Calculated properties

Q: What does one-shot HSE06 on r²SCAN+rVV10 orbitals and geometries give for a free-standing rutile (P42/mnm) TiO$_2$(110) slab with 6 cation layers (p(2×1), clean surfaces, 1 substitutional Al at Ti sites with 1 F at O sites per 38 Å² cell, dopants in the surface cation layer) (remark: the same calculation in r2SCAN+rVV10 missed its lab check)?
A: The Al segregation energy with respect to the middle of the slab (negative values favor segregation) is -0.088 eV per Al.